crystal, case, theory, remark, "A_iso(59Co) of the atom with the highest spin population, q = 0 [MHz]"
Co on Si's site near the interface of pseudomorphic Si0.75Ge0.25 on Si(001), "2.1 Å into the Si0.75Ge0.25 from interface 1, at a site bonded to 4 Si", HSE, one site in one model; this method missed its lab check, -203.9